Computed values

| Formula | Symmetry | System | Functional | Result |
|---|---|---|---|---|
| AlB3P4 | No. 187 | - | DFT (LDA) | ΔEf 0.43 eV/atom |
| silver bismuth chloride AgBiCl4 | - | freestanding sheet, uniaxial strain of +4% parallel to the shortest primitive vector | HSE06@PBE | ionization potential (IP) 7.47 eV |
| zinc-blende ZnS | F-43m | +2.4% shear strain between [001] and [110] | DFT-PBEsol | strain energy 1.669 meV/atom; shearing stress (τ) 1.164 GPa |
| indium gallium aluminum nitride In3GaAl2N6 | No. 8 | -2.4% (001) biaxial strain | MACE-MPA-0 (machine-learned potential) | strain energy 12.01 meV/atom; ⟨σ∥⟩ (tension positive) -6.251 GPa |